DFT results

Calculations on the (10-10) surface of IrPd3 [P-3m1] (4.7 Å film) with LDA yield a WF of 5.65 eV.
Calculations on the NaYBi (100) surface [I4/mmm] (film thickness 6.7 Å) with PBE yield a WF of 3.24 eV.